First-principles data

According to r²SCAN+rVV10, the etch step (*N)2(*NH)SiCl + HF(g) → (*N)2SiClF···*NH2 (HF adding across the Si-N back bond (to *NH)) on β-Si₃N₄(0001) with a mixed termination of 6.0 NH₂ nm⁻² and 6.0 NH nm⁻² (simulation cell of 1.50 nm²) (remark: not checked against measurements) has an adsorption energy of the pre-reaction complex (negative if exothermic) of -0.82 eV.

At the r²SCAN level, the Na-Li pair (Na_{Zn}–Liᵢ) in OZn (charge 0, atom: Na with 4 O at 2.13 to 2.26 Å and 1 Li at 2.41 Å, part of the defect) shows a ground-state partial charge on sodium from Bader analysis of 0.84 e.

According to r²SCAN+rVV10, wurtzite-structure GaN containing 16.7 at.% calcium and 8.33 at.% niobium relative to total cations (unstressed, one Ga₃₆Ca₈Nb₄N₄₈ SQS, +P to −P along the lowest unconstrained path located, 48 f.u. switched) has a V‡ per cation site of 25.36 Å³, a c/a at the transition state of 1.621 and a computed band gap (at the transition state) of 1.62 eV.

According to r²SCAN ΔSCF on r²SCAN+rVV10 geometries, a C atom (bonded to 2 H, C and S) of intact adsorbed EtSH on bare 4H-SiC(11-20) (coverage 0.93 per nm²) (remark: not checked against measurements; at best metastable, as a reacted form is lower; less sure, as electrons probably drifted into a level that the hole pulls down) has a core-level C 1s binding-energy shift relative to C bonded to 2 H, C and S in gaseous EtSH of -0.33 eV and a final-state (screening) part of the C 1s shift (relative to C bonded to 2 H, C and S in gaseous EtSH) of -1.85 eV.

At the HSE06 on r²SCAN+rVV10 geometries level, layered hexagonal (held flat) AlN with Ca on 6.25% of the cation sites and compensating vacancies on 2.08% of the N sites (stress-free, one quasi-random Al45Ca3N47 cell) (remark: not checked against measurements) shows a ΔEv relative to wurtzite (anion alignment) of 0.73 eV and a ΔCBM vs. wurtzite, anion alignment of 0.33 eV.

At the r²SCAN on HSE06 geometries level, Al on Si's site next to Y on Zr's site in ZrSiO4 (I41/amd) (charge -1, spin 1/2, about Cs symmetry, nucleus: Zr with 8 O at 2.11 to 2.28 Å, 2.28 Å from the atom with the most spin) shows a quadrupolar coupling constant of ⁹¹Zr of -14.4 MHz and a N↑ − N↓ in the atom's Voronoi cell of -0.012 electrons.

According to PBE0-D3(BJ)//ωB97X-D3(BJ), the homogeneous gas-phase protolytic reaction between GeCl₄ and (CH₃)₂NNH₂ producing GeCl₃NHN(CH₃)₂ and HCl (remark: the same calculation in ωB97M-V missed its lab check on activation energies) has a ΔH‡ (298 K, singlet path, vs. separated reactants) of 49.2 kJ/mol.

At the r²SCAN+rVV10 level, a Ge dangling bond (backed by three O) near the interface of nitrided GeO2 on Ge(001) (5.1 Å into the amorphous GeO2 from interface 1, total charge 0, reaction: Ge• + H2O → Ge-OH + H) (remark: one path at one site in one model; the released atom ends up bonded, not free; not checked against measurements) shows a forward reaction barrier of 1.60 eV, a reverse barrier of 1.49 eV and a reaction energy of 0.11 eV.

According to HSE06, the N-vacancy pair (NP–VGa) in GaP (charge -1, spin 1, about C3v symmetry, nucleus: P with 3 Ga at 2.34 to 2.36 Å, with the most spin, mean of 3 alike) has a N↑ − N↓ in the atom's Voronoi cell of 0.469 electrons, a s-projected spin magnetization within the atom's PAW sphere of 0.029 electrons, an integrated p spin density inside the atomic PAW sphere of 0.249 electrons and a d-projected spin magnetization within the atom's PAW sphere of -0.001 electrons.

At the r²SCAN+rVV10 level, the reaction Si-C + CH3OH → Si-OCH3 + H-C of one molecule with one Si-C bond in amorphous SiOC (9 at.% C, no H, modeled as Si₄₂C₁₀O₆₄) (at one 2.05 Å bond picked for a low transition state, with the attacked Si bonded to 2 O and 2 C, and the leaving C to 4 Si at angles of 100°, 101° and 113° to the bond, with the molecule beside it, before it reacts) (remark: the glass is a bond-switching model) shows a Bader charge on Si at the site of attack of 2.95 e, a Bader charge on the leaving C atom of -2.66 e, a partial charge (Bader) on the molecule's O of -1.15 e and a q_Bader(transferred H) of 0.60 e.

According to r²SCAN ΔSCF on r²SCAN+rVV10 geometries, a surface O atom (bonded to Cu, and to C of the adsorbate; 1.3 Å above the adsorbate-free surface's top heavy atom) beside reacted 1,3-dimethylimidazol-2-ylidene (turned into C5H8N2O (with O from the slab, with no bond to the surface)) on Cu₂O(111) (clean surface) (at a coverage of 0.81/nm²) (remark: its lab check passed, but had no case like this; another termination may be more stable; the surface is metastable, as it has a lower form; includes a rearrangement of the slab; other products may be lower) has an O 1s binding energy (referenced to the vacuum level of the adsorbate-free surface, calibrated to one measured line) of 537.38 eV, a binding energy offset of the oxygen 1s photoemission peak from the substrate's own peak of 1.65 eV, an initial-state part of BE(O 1s) − BE(substrate O 1s) of 0.06 eV and a core-hole screening contribution to the O 1s BE shift relative to the substrate signal of 1.59 eV.

According to rev-vdW-DF2//r²SCAN+rVV10, the reaction Cd(OCH3)* + F* + CH3OH(g) → Cd(OCH3)2* + HF(g) at a top Cd atom (originally bonded to 7 F) on (111) facet of CdF₂ (surface area of 1.50 nm² per cell) (remark: not checked against measurements; a state may be metastable) has a reaction energy of ligand uptake of 0.23 eV.

At the HISS level, a silicon dangling bond back-bonded to three carbon atoms near the interface of Al₂O₃ with the (0001) face of 4H-SiC (0.8 Å into the 4H-SiC from interface 1, the Si face, (0001), of 4H-SiC against Al2O3, total charge 0, reaction: Si• + HCl → Si-Cl + H) (remark: one path at one site in one model; a doubtful saddle; no saddle lies above both ends; not checked against measurements) shows an energy of the transition state with respect to the neutral dangling bond plus free HCl of 1.10 eV.

At the DD-r²SCAN level, the C-Ge pair (CO–GeZr) in monoclinic O₂Zr (most stable geometry for each charge state) (remark: its two charges lie on unlike sites or axes; not checked against measurements) shows a (2+/2−) defect level above the top of the valence band of 3.67 eV, a pressure derivative of the (+2/-2) level position above the valence-band maximum of 6 meV/GPa and a shift per unit pressure of the (+2/-2) trap depth measured from the conduction band edge, EC − ET of -4 meV/GPa.

According to r²SCAN, the C_i–S_Ru defect pair in Ru (P6₃/mmc) (96-atom host supercell) (remark: not checked against measurements; the interaction reaches far, so further shells and periodic images may matter; only an order of magnitude, with no vibrational entropy) has a log₁₀ K_pair at 100 °C (dilute-limit equilibrium ratio of pair concentration to the product of isolated-solute concentrations, all per host atom) of 8.3 and a log₁₀ K_pair at 400 °C (dilute-limit equilibrium ratio of pair concentration to the product of isolated-solute concentrations, all per host atom) of 4.8.

At the optB88-vdW on rev-vdW-DF2 geometries level, an ordered monolayer of the thiol C6HF5S (R-SH → RS* + H*, R = pentafluorophenyl, H* on a surface anion) on bare rutile TiO2(110) (3.49 molecules per nm², 2 per cell) (remark: this kind of calculation missed its lab check; sensitive to the slab's thickness; such changes were mostly too negative; not every molecule is bonded to the surface; protons moved, so the layer isn't quite the equation's product) shows a work function change upon coating (vacuum level shift, no band bending) of 0.70 eV.

At the ωB97M-V/SMD//B3LYP-D4 level, the aqueous cleavage of the Zr-O bond of Zr(OH)3-OSi(OH)3 (a cluster model of a silicate of Zr) by HCl (3 further explicit waters, etchant at 1 mol/L, its parts already together, a path on which the metal first binds the new group) (remark: this method missed its lab check; includes the metal's uptake of water; the metal may hold too few waters; forms with a further bridge, which can be much lower, were left out) shows an electronic energy change from the isolated reactants to transition state 2 (2 transfers of hydrogen) of -103.3 kJ/mol.

At the r²SCAN level, dissolved Mn in MoSi2 (I4/mmm) (rich limits set by the pure elements or spontaneous vacancies, ignoring other compounds) (remark: this method missed its lab check; may not be converged with the cell's size; this route is in doubt) shows an equilibrium Ea for Mo-vacancy-assisted diffusion from the ground-state site, Mo-rich of 10.90 eV and a Q (V_Mo mechanism, equilibrium, Si-rich, from the most stable site) of 8.75 eV.

According to r²SCAN, an O atom (bonded to 2 In and 1 Zn; 3.98 Å from the defect) at an O vacancy with one H 3.1 Å away (charge -1; as H on metal; the missing O was bonded to 3 In; the metals nearest to the vacant site are In at 1.5 Å, In at 2.1 Å, In at 2.4 Å, Zn at 2.4 Å and In at 3.6 Å) in In-Zn-O in the amorphous phase (In:Zn at. ratio 2:1) (remark: such values missed their lab check; a learned potential made the glass; it may ionize in a larger cell; metals trap two of the electrons, and in HSE06 such forms are almost never as stable as charge +1; includes a lasting rearrangement of the glass) has a ¹⁷O C_Q of -3.73 MHz and a quadrupolar asymmetry of 0.61.

According to r²SCAN+rVV10, a single Ni adatom on Ta(110) under 1.5% of biaxial tension has a closest Ta separation at the diffusion saddle point (lowest-barrier hop) of 2.37 angstrom, a height above the topmost atom of the clean surface at the saddle point of the lowest-barrier hop of 1.79 angstrom, a Bader charge at the transition state of the lowest-barrier hop of -0.63 e and an absolute Hirshfeld spin moment of the adatom at the saddle point of the easiest hop of 0.00 μ_B.

According to r²SCAN, the N-N pair (NO–NO) in bixbyite In₂O₃ (charge +3, C2 symmetry, local vibrational mode: the only one, mainly a stretch of N-N) (remark: its lab check passed, but had no case like this) has a harmonic frequency of 1827 cm⁻¹ and a harmonic LVM frequency (defect nitrogen pair as ¹⁵N¹⁵N instead of ¹⁴N¹⁴N) of 1765 cm⁻¹.

According to r²SCAN molecular dynamics, the recoil ejection of ZnCl from the surface of amorphous InGaZnO₄ slab, bare before O was replaced by 2 Cl at 0.9 per nm² (E_kick = 12.04 eV away from the surface along its normal, on ZnCl as a whole incl. bridging ligands, single run, 2 Zn-O, 1 Zn-Cl and 1 Cl-Zn anchoring bonds, Zn 1.37 Å below the topmost atom, 1.16 nm² cell, 0 K) (remark: a learned potential made the glass) has a magnetic moment summed over the atomic spheres of the ZnCl at 92.63 fs of 0.00 μ_B, a magnetic moment summed over the atomic spheres of the ZnCl at 113.88 fs of 0.00 μ_B, a magnetic moment summed over the atomic spheres of the ZnCl at 138.23 fs of 0.22 μ_B and a magnetic moment summed over the atomic spheres of the ZnCl at 167.68 fs of 0.35 μ_B.

According to harmonic transition-state theory on r²SCAN+rVV10//rev-vdW-DF2, the reaction CCO* → CO* + C* on Ir(100) (remark: the same calculation in rev-vdW-DF2 missed its lab check on barriers) has a log10 of the forward rate constant in s⁻¹ at 200 °C of 6.7, a log10 of the forward rate constant in s⁻¹ at 300 °C of 7.8, a log10 of the forward rate constant in s⁻¹ at 400 °C of 8.5 and a log10 of the reverse rate constant in s⁻¹ at 300 °C, per site at unit coverages of -2.4.

According to transition-state theory with Eckart tunneling on ωB97M-V//ωB97X-D3(BJ), the homogeneous gas-phase protolytic reaction between NbF₅ and PH₃ producing Nb(PH₂)F₄ and HF (remark: this method missed its lab check on rates) has a base-10 logarithm of the limiting high-pressure rate constant k∞ in cm³ molecule⁻¹ s⁻¹ at 100 °C of -30.7, a base-10 logarithm of the limiting high-pressure rate constant k∞ in cm³ molecule⁻¹ s⁻¹ at 200 °C of -27.0, a base-10 logarithm of the limiting high-pressure rate constant k∞ in cm³ molecule⁻¹ s⁻¹ at 300 °C of -24.5 and a base-10 logarithm of the limiting high-pressure rate constant k∞ in cm³ molecule⁻¹ s⁻¹ at 400 °C of -22.7.

According to r²SCAN+rVV10//rev-vdW-DF2, the reaction SiH4* → SiH3* + H* on Si-terminated C54-TiSi2(111) precovered with 3.9 (Cp) per nm² (in-plane cell area 1.82 nm²) (remark: the same calculation in rev-vdW-DF2 missed its lab check on clean surfaces' barriers; the layer has a lower arrangement that the search missed; the saddle has no imaginary mode on a rigid slab; the barrier may be too low, as DFT didn't follow the whole path) has an activation barrier relative to the adsorbed reactant of 0.67 eV and an ETS − E(gas-phase reactant) of 0.41 eV.

According to RPBE on r²SCAN geometries, Cr diffusion by exchange with a vacancy in Pd₂Si (P6̄2m) (on the Pd sublattice, in a pair with one Pd vacancy) (remark: not checked against measurements) has a solute–vacancy binding enthalpy at 0 K (positive when the pair is bound) of 0.01 eV.

At the ωB97X-D3(BJ) level, the reactant complex of the gas-phase protolysis Al(CH3)3 + CH3C(O)OH → Al(CH3C(O)O)(CH3)2 + CH4 (singlet) shows an Al–C separation for the bond that undergoes scission in the reaction of 2.01 angstrom, a Mayer bond index of the Al-C bond that the reaction cleaves of 0.89, a H–O separation for the bond that undergoes scission in the reaction of 1.00 angstrom, a Mayer bond index of the H-O bond that the reaction cleaves of 0.87, an Al-O bond distance (bond that forms during the reaction) of 1.98 angstrom and a Mayer bond order of the new Al–O bond made by the reaction of 0.47.

At the r²SCAN level, C substituted for Si at the coincidence interface of tetragonal MoSi₂(110) and the Ti(0001) surface (one solute atom per 0.71 nm², with Ti strained 2.8% and 2.5% to fit a 4:9 surface-cell match at 0.1° rotation) (remark: not checked against measurements; an idealized interface, with no sites tried inside the Ti; a lower structure may exist; a lower, rearranged form isn't counted; the solute relaxes over 1 Å off that site) shows a min E_seg vs. substitutional solute in bulk MoSi₂ (E_seg < 0: segregation favored) of -2.34 eV.

At the PBE0-D3(BJ)//ωB97X-D3(BJ) level, an intermediate in the gas-phase ligand metathesis CoCl₂ + Zn(C₂H₅)₂ → Co(C₂H₅)Cl + Zn(C₂H₅)Cl (quartet, with both the old and the new bonds) (remark: not checked against measurements) shows a 298 K enthalpy referenced to the isolated reactants of -93.9 kJ/mol.

According to r²SCAN with half a core hole, an O atom (neighbours Ga at 1.87 Å (which has 4 O), Zn at 1.97 Å (4 O), Zn at 2.05 Å (4 O), Zn at 2.07 Å (4 O)) in Ga-Zn-O in the amorphous phase (Ga:Zn at. ratio 1:1) (pristine, quenched model 7, 1 eV broadening, energies calibrated against the measured ZnO peak) (remark: such values missed their lab check; a learned potential made the glass) has a photon energy at which the O K-edge absorption cross section first reaches 0.25 Mb of 532.80 eV, a centre of gravity of the oxygen K-edge X-ray absorption spectrum over 528–548 eV of 538.89 eV and an O K-edge absorption peak energy (single peak) of 537.0 eV.

According to r²SCAN, an O atom (bonded to 1 In and 3 Zn; 2.67 Å from the defect) at an O vacancy (charge +2; the missing O was bonded to 2 In and 1 Zn; nearest metals Zn at 2.2 Å, In at 2.3 Å, In at 2.4 Å, Zn at 2.7 Å and In at 3.0 Å) in amorphous In-Ga-Zn oxide (In:Ga:Zn = 3:1:2) (remark: such values missed their lab check; a learned potential made the glass; includes a lasting rearrangement of the glass) has a ¹⁷O C_Q of 2.42 MHz and a quadrupolar asymmetry of 0.45.

At the r²SCAN+rVV10 level, zinc and tungsten co-doped ZrO₂, monoclinic P21/c polymorph, 6.25% and 6.25% of cation sites respectively (stress-free, Zr₂₈Zn₂W₂O₆₄ SQS supercell, one configuration) shows a mass density ρ of 6.107 g/cm3 and an effective polar optical phonon frequency of 336 cm⁻¹.